Computed values

Compound & Space group & System & Functional & Magnetization M [μB per atom] \\
\hline
Na3PuO4 & Fmmm & +1.2% biaxial strain in the (001) plane & SOGGA & 0.4 \\
CoFe6Ni7 & P4/mmm & at 1.5 GPa & GGA-PBEsol & 1.5 \\
beta-NiMn & - & +1% biaxial strain in the (001) plane, other dimensions held & PBEsol+SOC & 2.2 \\
FeOCl & P2/c & - & B1WC & 0.0 \\